First-principles data

Ba₂Zn₂AsSbF₂ in P4mm, no. 99 (uniaxially strained by -1.5% along [100], zero transverse strain) was studied in GGA-PBEsol (remark: doubtful: the smearing may have much effect on the result), where its lowest optical phonon at the zone centre (negative if imaginary) equals 46.61 cm⁻¹.
RaSr₂Se₃ in P-3m1, no. 164 (biaxially strained by +2% in the (11-20) plane) was studied in M05-2X, where its theoretical smallest direct gap equals 5.480 eV.
Within rVV10, montroydite (mercury oxide) in Pnma, no. 62 (+2.25% shear, axes [100] and [001]) is found to have a lowest optical phonon at the zone centre (negative if imaginary) of 36.19 cm⁻¹.
Within PET-MAD-S 1.6 (machine-learned potential), Fr₂ZnF₅ in P4/mmm, no. 123 (+1% [110] uniaxial strain) is found to have a volume of 20.6 Å³/atom.
Within r²SCAN-L, Hf₂LiIn in P4/mmm, no. 123 is found to have a density of states within about 0.2 eV of the Fermi level of 0.470 states/eV per atom and a mean Fermi velocity of 3.278 10⁵ m/s.
molybdenum dinitride in P6₃/mmc, no. 194 (uniaxially strained by +2.4% along [11-20], zero transverse strain) was studied in r²SCAN, where its energy relative to the unstrained cell equals 8.380 meV/atom and its uniaxial stress, positive in tension equals 11.96 GPa.
Within r²SCAN, NaYAs2O7 in C2 (-1% uniaxial strain along [100]) is found to have a theoretical band gap of 4.60 eV.
PdZnSb₂ in P-3m1, no. 164 was studied in AM05, where its volume equals 21.0 Å³/atom.
YAgCu in I4mm, no. 107 was studied in r²SCAN, where its resistivity times mean free path, ρλ (in the basal plane) equals 14.23 10⁻¹⁶ Ω m² and its resistivity times mean free path, ρλ (along c) equals 17.63 10⁻¹⁶ Ω m².
CsKPtH₂ in R3m, no. 160 was studied in GGA-PBEsol, where its mean electron effective mass equals 0.70 m_e.
RhNiP in F-43m, no. 216 was studied in GGA-PBEsol, where its phonon-limited resistivity at 300 K equals 10.4 μΩ cm.
Within r²SCAN+D4, Al₅P₂AsN₂ in I-4m2, no. 119 (P = 1.5 GPa) (remark: without LO-TO splitting) is found to have a highest zone-center phonon frequency of 621 cm-1.
HfZrCo4 in F-43m was studied in HSE, where its density of states within about 0.2 eV of the Fermi level equals 0.723 states/eV per atom.
Within PET-OMAD-S (machine-learned potential), CsRbTe in P4/nmm, no. 129 is found to have a volume of 53.1 Å³/atom.
Within r²SCAN+D3(BJ), Cs₂AuBi in Cmcm, no. 63 is found to have a formation energy of -0.53 eV/atom.
Within SevenNet-0+D3(BJ) (machine-learned potential), La₂TiInO₆ in R-3, no. 148 is found to have an elastic constant C11 of 207.3 GPa, an elastic constant C12 of 148.9 GPa, an elastic constant C13 of 93.65 GPa, an elastic constant C33 of 182.8 GPa and an elastic constant C44 of -22.01 GPa.